Simulation summary

compound, space group, system, functional, result
La3NbO7, Cmcm, +1% biaxial strain in the (001) plane, DFT (PBE), distance from lanthanum to the furthest atom in its first coordination sphere 2.802 Å; strain component in the direction normal to (001) -0.614 %
LaMnO3, Pnma, +0.8% biaxial strain in the (001) plane, DFT (r2SCAN), distance from lanthanum to the furthest atom in its first coordination sphere 2.790 Å; strain component in the direction normal to (001) -0.740 %
Ti2LaKO6, Amm2, "(001) biaxial strain, ε = +1%", DFT (PBEsol), distance from lanthanum to the furthest atom in its first coordination sphere 2.780 Å; strain component in the direction normal to (001) -0.657 %
AlScLa2O6, C2/m, "(100) biaxial strain, ε = -1.5%", DFT (r2SCAN), distance from lanthanum to the furthest atom in its first coordination sphere 2.525 Å; strain component in the direction normal to (100) 1.255 %
La2PtSi6, Amm2, -, DFT (PBEsol), distance from lanthanum to the furthest atom in its first coordination sphere 3.351 Å
NdLaCo10, Pmmm, -0.5% biaxial strain in the (100) plane, DFT (PBE), distance from lanthanum to the furthest atom in its first coordination sphere 3.205 Å; strain component in the direction normal to (100) 0.708 %
AlGa3Ni2La2, Amm2, "(010) biaxial strain, ε = -3%", DFT (PBEsol), distance from lanthanum to the furthest atom in its first coordination sphere 3.272 Å; strain component in the direction normal to (010) 1.796 %
Co3La2, Cmce, "(001) biaxial strain, ε = +1%", DFT (PBEsol), distance from lanthanum to the furthest atom in its first coordination sphere 3.635 Å; strain component in the direction normal to (001) -1.802 %